crystal  case  theory  remark  ΔE_seg for the lowest-energy segregation site, bulk NiSi substitutional reference (negative = attractive) [eV]
MnP-type NiSi with Mo substituted on Ni sites at the (110) twin boundary  areal solute density 1/0.68 nm⁻²  RPBE  not checked against measurements  -0.40